DFT results

DFT (r2SCAN) predicts that YbMnGe (P-62m) has a normalized volume derivative of the magnetic moment, (V/M)(dM/dV) of 0.38 and a bulk modulus of 67.8 GPa.
DFT (r2SCAN) predicts that Ba6PdPtAu (P-31c, #163) has a second-order elastic constant C11 of 33.8 GPa, a second-order elastic constant C12 of 14.8 GPa, a second-order elastic constant C13 of 13.5 GPa, a second-order elastic constant C33 of 32.1 GPa, a second-order elastic constant C44 of 9.6 GPa and a second-order elastic constant C15 of 0.3 GPa.
DFT (r2SCAN) predicts that AlGe (Cmc21) has a second-order elastic constant C11 of 127 GPa, a second-order elastic constant C12 of 18.3 GPa, a second-order elastic constant C13 of 14.6 GPa, a second-order elastic constant C22 of 160 GPa, a second-order elastic constant C23 of 51.0 GPa and a second-order elastic constant C33 of 164 GPa.
r2SCAN with spin–orbit coupling predicts that Ce3GeO8 (I-42m, #121) has a valence-band spin splitting Δ_v of 21 meV and a CB spin splitting of 47 meV.
DFT (r2SCAN) gives BaHo4Si5O17 (P2_1/m, #11) an electron DOS mass m_de of 0.48 m₀, an effective density of states in the conduction band at 300 K of 8.2e+18 cm⁻³, an energy distance from the lowest conduction band to the next of 0.25 eV, a m_h* of 15 m₀, a hole density-of-states effective mass of 13 m₀ and a valence-band effective DOS at 300 K of 1.1e+21 cm⁻³.
r2SCAN+U predicts that Rb4AgCu3F12 (I4/mmm, #139) has a largest local spin moment inside an integration sphere of 0.89 μ_B.
hybrid DFT (HSE06) predicts that Ag2MnSnS4 (I-4) has a theoretical direct band gap of 1.80 eV and a theoretical E_g^SOC of 1.79 eV. In experiments on Ag2MnSnS4 (monoclinic), the band gap is 2.0 eV.
DFT (r2SCAN) gives La2IrAl8 (P4/mmm, #123) an optical absorption per unit volume of a small spherical particle in water between 400 and 700 nm of 14 μm²/μm³ and an optical absorption per unit volume of a small spherical particle in water between 700 and 1350 nm of 4.4 μm²/μm³.
DFT (r2SCAN) gives LaPt (Cmcm, #63) a total DOS at the Fermi energy calculated with SOC of 0.71 per eV per atom and an E_coh (SOC) of 5.74 eV/atom.
DFT (r2SCAN) gives Ti2FeRh5 (Pbam, #55) a Ti 3d projected DOS at the Fermi level (states/eV per Ti atom) of 0.43, a Fe 3d projected DOS at the Fermi level (states/eV per Fe atom) of 0.43 and a Rh 4d projected DOS at the Fermi level (states/eV per Rh atom) of 0.58.
DFT (r2SCAN) predicts that CaRhGaGe2 (I-4m2, #119) has an average Bader volume per Ca atom of 13.7 Å3, an average Bader volume per Rh atom of 20.9 Å3, an average Bader volume per Ga atom of 15.3 Å3 and an average Bader volume per Ge atom of 20.7 Å3.
DFT (r2SCAN) predicts that SrCaNF (R3m, #160) has a second-order elastic constant C11 of 139 GPa, a second-order elastic constant C12 of 41.1 GPa, a second-order elastic constant C13 of 34.8 GPa, a second-order elastic constant C33 of 101 GPa, a second-order elastic constant C44 of 30.5 GPa and a second-order elastic constant C14 of -8.1 GPa.
DFT (r2SCAN) predicts that Ba3Pd4P4 (Pmmm, #47) has an unscreened free-carrier plasma energy ħω_p of 3.11 eV, a lowest principal unscreened plasma frequency of 2.68 eV, a lowest plasmon excitation energy of 12.29 eV, a solar energy absorption of an opaque layer of 58 %, a visible light transmission (VLT) through a 10 nm film of 47 % and a hyperbolic bandwidth of 0.00 eV.
DFT (r2SCAN) gives HfNi5Si (P4/mmm, #123) a volume per atom of 12 Å3/atom.
r2SCAN shifted to the HSE06 gap gives Li2MnS2 (Ibam, #72) a long-wavelength refractive index of 2.17, a high-frequency dielectric constant ε_∞ of 4.69, a 589 nm refractive index of 2.26, a birefringence in the long-wavelength limit of 0.205, a Δn(589 nm) of 0.246 and an Abbe number (ν_d) of 16.
hybrid DFT (HSE06) gives EuP6N12H4 (Fmm2, #42) a theoretical energy gap of 3.0 eV.
DFT (r2SCAN) gives KY(SO4)2 (R-3) an electron DOS mass m_de of 16 m₀, an effective density of states in the conduction band at 300 K of 1.6e+21 cm⁻³, an energy distance from the lowest conduction band to the next of 0.10 eV, a m_h* of 5.4 m₀, a hole density-of-states effective mass of 10 m₀ and a valence-band effective DOS at 300 K of 8e+20 cm⁻³.
DFT (r2SCAN) gives CdCrSnS4 (Imma, #74) a total DOS at the Fermi energy calculated with SOC of 0.24 per eV per atom.
DFT (r2SCAN) predicts that YPd2Zn3 (P6/mmm, #191) has a resistivity–mean free path product along the worst axis of 11.4 ×10⁻¹⁶ Ω m².
r2SCAN+rVV10 predicts that C14H21BrO3 (P2_1, #4) has a NN H–O separation of 0.97 angstrom, a NN C–H separation of 1.09 angstrom, a NN C–O separation of 1.41 angstrom, a shortest C–C distance of 1.52 angstrom and a NN C–Br separation of 2.01 angstrom.
DFT (r2SCAN) predicts that Ti6Ir5Ga (C2/m, #12) has a plasma frequency of 1.71 eV, an rms electron group velocity at E_F of 2.58 ×10⁵ m/s, an electrical resistivity times electron MFP of 49.4 ×10⁻¹⁶ Ω m², a min. plasma freq. of 1.16 eV, a plasma frequency along the direction where it is highest of 2.23 eV and a figure of merit ρλ along the optimal transport axis of 32.1 ×10⁻¹⁶ Ω m².
DFT (r2SCAN) gives K4BaF6 (R-3c) a NN Ba–F separation of 2.52 angstrom and a NN K–F separation of 2.58 angstrom.
r2SCAN+rVV10 predicts that NH4HCO2 (Pc) has an E_above_hull of 56 meV per atom, a cohesion energy of 4.07 eV/atom and a density ρ of 1.39 g/cm3.
r2SCAN+U+rVV10 predicts that Ca3FeCl8 (C222, #21) has a volume per atom of 28 Å3/atom.